DFT results

When 4H-SiC(0001), with one H on each top Si atom, after adsorbing 2.0 HCl per nm² (0.98 nm² cell) is calculated with r2SCAN+rVV10 (remark: a rebuilt layer, which a real surface needn't reach; from a provisional projection; on the hexagonally stacked one of this polytype's two terraces), the bond-averaged H-C ICOHP for added H atoms with C coordination number 1 is -9.16 eV and the mean ICOBI per H–C bond, added H with 1 C neighbors is 0.89.